Computed values

Al₂BaSe₄ (space group I422), gap: HSE06, wavelength: 589, thickness: 500 by r2SCAN+rVV10 -> calculated Kane parameter Ep for the transition across the lowest direct bandgap 0.00 eV
Bi₂Si₂O₇ (space group P1̄), gap: HSE06, wavelength: 589, thickness: 500 by r2SCAN -> calculated Kane parameter Ep for the transition across the lowest direct bandgap 0.20 eV
chalcopyrite BeSiAs2 (space group I-42d), gap: HSE06, wavelength: 589, thickness: 500 by r2SCAN+rVV10 -> calculated Kane parameter Ep for the transition across the lowest direct bandgap 0.00 eV
In₂SrS₄ (space group Cmcm), gap: HSE06, wavelength: 589, thickness: 500 by r2SCAN+rVV10 -> calculated Kane parameter Ep for the transition across the lowest direct bandgap 1.07 eV
MgLu₂Se₄ (space group Fd3̄m), gap: HSE06, wavelength: 589, thickness: 500 by r2SCAN+rVV10 -> calculated Kane parameter Ep for the transition across the lowest direct bandgap 0.12 eV
SrPb₂PF₁₁ (space group P1), gap: HSE06, wavelength: 589, thickness: 500 by r2SCAN+rVV10 -> calculated Kane parameter Ep for the transition across the lowest direct bandgap 1.09 eV
GaInRb₂H₄ (space group Pmma), gap: HSE06, wavelength: 589, thickness: 500 by r2SCAN -> calculated Kane parameter Ep for the transition across the lowest direct bandgap 0.45 eV
ZrSeS2 (space group P21/m), gap: HSE06, wavelength: 589, thickness: 500 by r2SCAN+rVV10 -> calculated Kane parameter Ep for the transition across the lowest direct bandgap 0.00 eV